With DFT (r2SCAN), we obtain for Mn solute occupying a host-atom site in the Σ5 (210)/[001] symmetric tilt GB of fcc Cu (boundary decorated with one Mn atom per 0.14 nm², elongated along its normal at 0 K with the cross-section held fixed, bicrystal cell of 30 sites, smallest width 3.6 Å, interboundary distance 12 Å, strain computed from the undecorated bicrystal's length) a bond length of the Cu–Cu neighbors most stretched under load at peak stress of 3.07 Å, a largest empty-sphere radius at the maximum stress, measured to nuclear centers of 2.3 Å and a largest shear offset between neighbouring atoms at the highest stress of 0.1 Å.